Calculations on NaZr2(AsO4)3 (space group R-3c) with r²SCAN yield a mean electron mass of 2.60 m_e.